Computed values

| Compound | Space group | Method | Shortest distance from Cu to its first shell of neighbours [Å] | Longest distance from Cu to its first shell of neighbours [Å] |
|---|---|---|---|---|
| InCu5 | C2/m | DFT-r2SCAN | 2.545 | 2.880 |